DFT results

At the CCSD(T)//ωB97X-D3(BJ) level, gaseous HfMeF2 (name: difluoro(methyl)hafnium) (remark: not checked against measurements) shows a VIE of 7.70 eV, a first adiabatic ionization energy of 7.32 eV, a vertical EA of 0.98 eV, an electron affinity (adiabatic) of 1.05 eV and a vertical photodetachment energy of the anion of 1.09 eV. According to r²SCAN-D4//ωB97X-D3(BJ), gaseous PH2(SiMe3) (name: (trimethylsilyl)phosphine) (remark: not checked against measurements) has a VIE of 8.89 eV and a first adiabatic ionization energy of 8.11 eV. According to B2GP-PLYP-D3(BJ)//ωB97X-D3(BJ), gaseous Cr(CO)4 (name: tetracarbonylchromium) has a VIE of 8.83 eV. According to r²SCAN-D4//ωB97X-D3(BJ), gaseous MoCl(OEt) (name: chloro(ethoxo)molybdenum) (remark: not checked against measurements) has a VIE of 7.66 eV, a first adiabatic ionization energy of 7.19 eV, a vertical EA of 0.58 eV, an electron affinity (adiabatic) of 1.41 eV and a vertical photodetachment energy of the anion of 1.94 eV.